Calculated properties

r2SCAN meta-GGA predicts that ZrO2 (space group Pca21, No. 29) (biaxially strained by +1% in the (010) plane, cell otherwise fixed) has a strain energy per atom of 3.184 meV/atom and a direction-averaged in-plane stress σip (positive for tension) of 4.351 GPa. vdW-DF-C09 gives rhombohedral Bi2Te3 (uniaxially strained by -3.6% along [1-100]) a strain energy per atom of 6.887 meV/atom and a uniaxial stress (+ tensile, − compressive) of -1.743 GPa. r2SCAN+SOC predicts that MgBe5S2Te4 (space group P3m1) (-3% uniaxial strain along [0001]) has a strain energy per atom of 8.136 meV/atom and a uniaxial stress (+ tensile, − compressive) of -4.065 GPa. r2SCAN+D3(BJ) gives SnPtS2Se2 (space group P-3m1, No. 164) (biaxially strained by +2% in the (0001) plane, cell otherwise fixed) a strain energy per atom of 10.17 meV/atom and a direction-averaged in-plane stress σip (positive for tension) of 3.482 GPa. DFT (PBEsol) predicts that AcSBr (space group P4/nmm, No. 129) (uniaxially strained by +1.2% along [001]) has a strain energy per atom of 1.030 meV/atom and a uniaxial stress (+ tensile, − compressive) of 0.892 GPa. PET-OMat-S (machine-learned potential) predicts that wurtzite AlN (+3% shear, axes [1-100] and [11-20]) has a strain energy per atom of 3.713 meV/atom and a stress in shear of 3.713 GPa. DFT (PBEsol) gives Pb3ZnSTe2Se (space group Pm) (-2.4% uniaxial strain along [001]) a strain energy per atom of 1.550 meV/atom and a uniaxial stress (+ tensile, − compressive) of -0.694 GPa. DFT (PBEsol) gives CsK2InCl6 (space group R3) (+2% biaxial strain in the (0001) plane, other dimensions held) a strain energy per atom of 3.159 meV/atom and a direction-averaged in-plane stress σip (positive for tension) of 0.711 GPa. rigid-ion Morse (force field) gives SrTiSi2O7 (space group Cmcm, No. 63) (uniaxially strained by +1.5% along [001]) a strain energy per atom of 2.392 meV/atom and a uniaxial stress (+ tensile, − compressive) of 4.136 GPa. DFT (PBEsol) gives Rb2Ca2SbBi (space group P4mm, No. 99) (uniaxially strained by +3% along [100]) a strain energy per atom of 3.483 meV/atom and a uniaxial stress (+ tensile, − compressive) of 0.916 GPa. DFT (PBEsol) predicts that In2GeTe (space group I-42d, No. 122) (+0.8% (001) biaxial strain) has a strain energy per atom of 0.711 meV/atom and a direction-averaged in-plane stress σip (positive for tension) of 0.430 GPa. r2SCAN+D3(BJ) gives 3R-MoSSe (space group R3m) (+0.75% biaxial strain in the (0001) plane) a strain energy per atom of 1.530 meV/atom and a direction-averaged in-plane stress σip (positive for tension) of 1.860 GPa.